{"compound": "Y4GeBi2Te", "space_group": "P2/m", "system": "As substituting for Te, 1 in 4", "method": "optB88-vdW", "remark": "doubtful: it includes the strain energy of another functional's geometry", "ΔE_sub [eV]": 0.12}
{"compound": "Zn6Sr5", "space_group": "C2/m", "system": "magnesium at the zinc position (site 3 of 3), 1 in 18", "method": "GGA-PBEsol", "ΔE_sub [eV]": 0.52}
{"compound": "AlIn2As3", "space_group": "C2221", "system": "silicon at the arsenic position (next to 2 Al and 2 In), 1 in 12", "method": "optB86b-vdW", "remark": "doubtful: it includes the strain energy of another functional's geometry", "ΔE_sub [eV]": 1.64}
{"compound": "Sc2IrO6", "space_group": "P42/mnm", "system": "Yb substituting for Sc, 1 in 8", "method": "MS-PBEl", "remark": "doubtful: it includes the strain energy of another functional's geometry", "ΔE_sub [eV]": -0.23}
{"compound": "AlGa2InAs4", "space_group": "Pm", "system": "mercury at the gallium position (site 2 of 2), 1 in 8", "method": "PBEsol+D3", "remark": "doubtful: it includes the strain energy of another functional's geometry", "ΔE_sub [eV]": 1.17}
{"compound": "Zn4Se3Te", "space_group": "Pmm2", "system": "chlorine at the tellurium position, 1 in 4", "method": "r2SCAN+D3(BJ)", "ΔE_sub [eV]": 0.36}
{"compound": "SrMg2Rh", "space_group": "Cmcm", "system": "Ca substituting for Mg, 1 in 16", "method": "GGA-PBEsol", "ΔE_sub [eV]": 0.27}
{"compound": "In4Cu2AuNi5", "space_group": "P3m1", "system": "silver at the copper position (next to 3 Au, 5 In and 6 Ni), 1 in 6", "method": "r2SCAN+rVV10", "ΔE_sub [eV]": 0.22}